Simulation summary

Compound & Symmetry & System & Functional & Remark & Result \\
\hline
fourth transition state in the aqueous cleavage of the Si-N bond of Si(NH2)F2-NHSiH3 (a cluster model of silicon nitride) by HF2⁻ with NH4⁺ & - & 3 further explicit waters, etchant at 1 mol/L, its parts already together, associative path; at this point: 2 H transfers & B3LYP-D4/C-PCM & - & absolute value of the imaginary frequency 1101 cm⁻¹ \\
monoclinic ZrO2 & P21/c & N on O's site next to N on O's site, charge +2, spin 1, on the O site with 3 Zr at a mean 2.09 Å and the O site with 3 Zr at a mean 2.09 Å, about C1 symmetry, nucleus: Zr with 5 O at 2.03 to 2.17 Å and 2 N at 2.23 to 2.38 Å, 2.23 Å from the atom with the most spin & HSE06 & the ground state is unsure; the isotropic part is numerically unsure by about 3 MHz; the isotropic part lacks core polarization & a$_{iso}$(⁹¹Zr) 14.2 MHz \\
In vacancy near the interface of HfO$_{2}$ on In-terminated InAs(001) & - & 6.7 Å into the InAs from interface 2, the lower cation-terminated (001) face of InAs against HfO2, at a site bonded to 4 As & HSE06 & one site in one model; the defect moves or rebonds away from this site; this method missed its lab check & E$_{t}$ − E$_{v}$ (+3/+1), InAs 0.12 eV; CTL (+3/+1) depth below the InAs CBM 0.12 eV; thermodynamic charge-state transition energy (+3/+1) measured from the valence band top of amorphous HfO$_{2}$ 2.20 eV; thermodynamic transition level (+3/+1), energy below the conduction band minimum of amorphous HfO$_{2}$ 3.35 eV \\
Ti$_{3}$SiC$_{2}$ & P6$_{3}$/mmc & $\mathrm{Cd_{i}}$ migration & r2SCAN & not checked against measurements & E$_{m}$ in the (001) plane 0.59 eV; solution energy at the highest saddle point, relative to bulk Cd 2.92 eV \\
sinoite (Si$_{2}$N$_{2}$O) & - & Ni atom occupying a Si lattice site, charge -2, spin 1, about C1 symmetry, nucleus: O with 1 Si at 1.57 Å and 1 Ni at 1.88 Å, 1.88 Å from the atom with the most spin & r2SCAN on HSE06 geometries & in a test radical the isotropic part was over 25% off the all-electron value & ¹⁷O hyperfine coupling (A$_{xx}$ + A$_{yy}$ + A$_{zz}$)/3 -16.8 MHz; anisotropic part b of the ¹⁷O hyperfine interaction (A∥ = a$_{iso}$ + 2b) -2.67 MHz \\
amorphous ternary oxide containing indium and zinc in a mole ratio of 2 to 1 & - & O atom (bonded to 2 In and 1 Zn at 1.97 to 2.04 Å), defect-free, quenched sample 3 & LAK on r2SCAN geometries & such values missed their lab check; a learned potential made the glass & NQCC C_Q for ¹⁷O -2.31 MHz \\
bare monoclinic HfO2(-111) & - & reaction TaCl5 → TaCl4* + Cl* (dissociative adsorption), 1.31 nm² cell & RPBE//r2SCAN+rVV10 & not checked against measurements & energy of adsorption of the unreacted species (exothermic taken as negative) -1.27 eV; energy of reaction from isolated reactants to product -1.07 eV; reaction energy from separated reactants to product at the most stable site found -1.16 eV \\
α-cristobalite SiO2(101) with 4.9 single silanols per nm² & - & reaction O-Hf(MeCp)2(OMe)* + O3 → O-Hf(MeCp)(OMe)(MeCpO3)* (oxidant's insertion; following O-H* + Hf(MeCp)2Me(OMe) → O-Hf(MeCp)2(OMe)* + CH4; the grafted Hf is bonded to one O of the surface), 1.63 nm² cell & RPBE//r2SCAN+rVV10 & not checked against measurements; one determinant describes ozone poorly & reaction barrier, largest energy increase from a minimum to a saddle 0.24 eV; energy of the transition state above the separated reactants 0.02 eV; barrier of the reverse reaction, largest rise from a local minimum to a saddle point 0.36 eV \\
the reaction MoI4* → MoI3* + I* on Si-terminated tetragonal MoSi2(112) precovered with 16.9 Si per nm² & - & 1.24 nm² cell & harmonic transition-state theory on optB88-vdW//rev-vdW-DF2 & the same calculation in rev-vdW-DF2 missed its lab check on clean surfaces' barriers; the layer has a lower arrangement that the search missed; the surface itself rearranges; counts from the reactant's rearranged layer; may be too fast, as any rise to the separated fragments isn't counted & log10 of the reaction probability per gas-surface collision at 300 °C 0.0 \\
Zn and Sn co-doped wurtzite GaN (16.7% and 16.7% of cation sites, respectively) & - & stress-free, one quasi-random Ga32Zn8Sn8N48 cell, uniform polarization reversal through the layered hexagonal structure & r2SCAN+rVV10 & - & mean anion displacement relative to the cations 1.295 Å; Z* of an anion averaged over its travel -2.97 e \\
the gas-phase protolysis Cu(P(CH3)3)Cp + CH3OH → Cu(P(CH3)3)(CH3O) + CpH & - & - & transition-state theory with Eckart tunneling on r2SCAN-D4//ωB97X-D3(BJ) & the same calculation in ωB97M-V missed its lab check on rates & log10 of the bimolecular rate constant in cm³/(molecule·s) at 100 °C (high-pressure limit) -20.9; log10 of the bimolecular rate constant in cm³/(molecule·s) at 200 °C (high-pressure limit) -19.6; log10 of the bimolecular rate constant in cm³/(molecule·s) at 300 °C (high-pressure limit) -18.7; log10 of the bimolecular rate constant in cm³/(molecule·s) at 400 °C (high-pressure limit) -18.1 \\
a-In–Ga–Zn–O with cation ratio In:Ga:Zn = 2:1:3 & - & Zn atom (bonded to 4 O; 3.56 Å from the defect) at an O vacancy holding one H (charge +1; as H on metal; the missing O was bonded to 2 In and 2 Zn; nearest metals Zn at 2.0 Å, In at 2.3 Å, In at 2.3 Å, Zn at 3.0 Å and Zn at 3.1 Å) & LAK on r2SCAN geometries & such values missed their lab check; a learned potential made the glass & nuclear quadrupole coupling constant C_Q of ⁶⁷Zn -25.6 MHz \\
diamond cubic Si & - & Bi on a lattice site paired with Bi on a lattice site, net spin 1 μB at charge +1 and 0 μB at charge 0 & r2SCAN + one-dimensional multiphonon theory with HSE06 coupling & one charge is never the lowest (negative U); it has rearranged away from the named sites; the pair isn't bound at some charges; one vibration describes it poorly; from an extrapolated curve; near or past the s-wave limit, so it only shows fast capture; such values missed their lab check badly, and real capture can be far faster & electron capture cross-section σ$_{n}$ at 300 K via direct multiphonon emission, defect charge q = +1 before capture 7.5e-12 cm² \\
(Ba, W)-codoped t-Hf$_{0.5}$Zr$_{0.5}$O$_{2}$ (P42/nmc) with dopants on 6.25% and 6.25% of cation sites, respectively & - & stress-free, one quasi-random Hf14Zr14Ba2W2O64 cell & HSE06 & the same calculation in r2SCAN+rVV10 missed its lab check; the tetragonal cell is distorted, and is tetragonal only on average & average clamped static dielectric constant 33.7; minimum principal value of the static relative permittivity tensor at fixed strain 23.4; ε$_{2}$^S (static, ε$_{1}$^S ≤ ε$_{2}$^S ≤ ε$_{3}$^S, principal values) 37.5; ε$_{max}$^S (static, largest principal value) 40.1 \\
c-In$_{2}$O$_{3}$ & - & Mo atom occupying an In lattice site paired with a Mg atom occupying an In lattice site, charge +1, spin 1/2, on the In site with 6 O at a mean 2.18 Å and the In site with 6 O at a mean 2.19 Å, about C1 symmetry, nucleus: Mg with 5 O at 2.04 to 2.18 Å, part of the defect, 3.45 Å from the atom with the most spin & HSE06 & the isotropic part lacks core polarization & ²⁵Mg HFC principal component A$_{ii}$ (smallest in magnitude) -0.35 MHz; ²⁵Mg principal hyperfine coupling constant of intermediate magnitude -0.36 MHz; principal value of A(²⁵Mg) with the greatest magnitude -0.70 MHz \\
free-standing ZrO$_{2}$ slab (parent phase: monoclinic P21/c, orientation: ($\bar{1}$11), cation layers: 6) & - & bare, doped with 2 Sm for Zr and 1 O vacancy per 44 Å² cell, dopants in the outermost cation layer & r2SCAN+rVV10 & not checked against measurements & site-averaged samarium effective coordination number 5.45; average bond length around samarium 2.304 Å; mean Sm Bader charge 2.13 e; minimum distance between samarium atoms 3.56 Å; min. V_O–Sm spacing 2.09 Å; mean Δ(bond vector) far from dopants 0.01 Å \\
beta-Ga$_{2}$O$_{3}$ & - & O vacancy paired with a N atom occupying an O lattice site, on the O site with 4 Ga neighbours at a mean 2.01 Å and the O site with 3 Ga neighbours at a mean 1.87 Å, net spin 1 μB at charge 0 and 0 μB at charge -1, in a metastable form at charge 0 & r2SCAN & one charge is never the lowest (negative U); such energies were too low in their lab check & vertical emission energy for radiative capture of an electron by the defect in charge state 0 0.33 eV; vertical photoionisation energy for electron release from charge state -1 2.61 eV \\
Rh atom inserted into amorphous Al$_{2}$SiO$_{5}$ & - & charge +3, Fermi level at mid-gap, mean over cells' lowest sites & PBEsol on r2SCAN geometries & not checked against measurements; a learned potential made the glass & solution energy relative to bulk Rh 5.89 eV; solution energy relative to a free rhodium atom -0.78 eV \\
w-AlN & - & H in an interstitial position paired with a Mg atom occupying an Al lattice site, charge 0, Cs symmetry, local vibrational mode: the highest of 3, mainly a stretch of N-H & r2SCAN & - & kinetic energy distribution (KED) fraction for the H atom in the defect 0.94; mode kinetic energy fraction on N at 1.03 Å from the defect's H 0.06; vibration angle of the defect's H atom with respect to the c-axis 71 deg \\
reaction Ru(CH2C(CH)CH2)(CO)3* → Ru(CO)3* + CH2C(CH)CH2* on Ru(0001) precovered with 12.6 O per nm² & - & 1.59 nm² cell & optB88-vdW//rev-vdW-DF2 & this method puts whole depositions too far uphill & energy of reaction with all species adsorbed separately -0.90 eV \\
Ti$_{2}$N & P4$_{2}$/mnm & vacancy-mediated K diffusion, on Ti's site, paired with a vacancy of Ti & RPBE on r2SCAN geometries & not checked against measurements; the host rearranges differently round the pair and the lone vacancy & vacancy–solute binding energy, positive for attraction 1.38 eV \\
Mo$_{5}$Si$_{3}$-on-Mo$_{5}$Si$_{3}$(110) thermal ALD (Si-terminated starting surface, MoO$_{2}$Cl$_{2}$ pulse then SiH$_{2}$Cl$_{2}$ pulse) & - & doses: 10 Pa for 2 s then 100 Pa for 10 s, with 5 s purges & a mean-field microkinetic model on r2SCAN+rVV10//rev-vdW-DF2 (worse than guessing on published processes) & this model missed its lab check; some by-products' volatility is assumed; saturation is unsure, as dense layers rebuild the surface; no growth of Mo5Si3, with solid SiO2 favoured; that may be false, as this functional puts deposition too far uphill & net Mo growth per cycle at 400 °C 0.00 atoms/nm²; net Si growth per cycle at 400 °C 0.00 atoms/nm² \\
unbroken Si-O bond near the HfO$_{2}$/SiO$_{2}$/Si$_{0.75}$Ge$_{0.25}$(001) interface (Si$_{0.75}$Ge$_{0.25}$ strained to Si) & - & 1.7 Å into the amorphous SiO2 from interface 1, the upper (001) face of Si0.75Ge0.25 against SiO2, total charge 0, reaction: among the atoms of Si-O + H2, a step that breaks Hf-H and H-H and forms O-H and Si-H & r2SCAN+rVV10 & one path at one site in one model; a more direct path may be much lower; not checked against measurements & forward reaction barrier 2.97 eV; reverse activation energy 0.96 eV \\
O vacancy with added H and OH near the interface of SiO2 on Si(001) (model 2) & - & 0.8 Å into the Si from interface 1 & HISS & one site in one model; a lower structure may be missing; not checked against measurements & binding energy (positive if bound) relative to a free H atom and a free OH radical (charge 0 before and after) 6.14 eV; binding energy (positive if bound) relative to a free H atom and a free OH radical (Fermi level at the VBM of Si) 6.14 eV; binding energy (positive if bound) relative to a free H atom and a free OH radical (Fermi level at mid-gap of Si) 6.14 eV; binding energy (positive if bound) relative to a free H atom and a free OH radical (Fermi level at the CBM of Si) 6.14 eV \\